DFT results

Crystal; Case; Theory; Remark; Initial-state ΔBE(O 1s) vs. the O mean in the defect-free film [eV]; Defect-induced initial-state shift in the O 1s binding energy of the same atom [eV]
amorphous In-Ga-Zn-O (In:Ga:Zn = 1:1:2); "O atom (bonded to 1 Ga and 2 Zn; to 1 Ga and 3 Zn without the defect; 2.98 Å from the defect) at interstitial H (charge +1; as a hydroxyl; nearest metals Zn at 2.4 Å, Zn at 2.6 Å, Zn at 2.8 Å, Ga at 2.9 Å and In at 3.0 Å)"; DFT-r2SCAN; "not checked against measurements; a learned potential made the glass; includes a lasting rearrangement of the glass; without the cell's charged background, about 0.2 eV higher per unit of positive charge; with the core hole its sign may differ"; -0.18; -0.72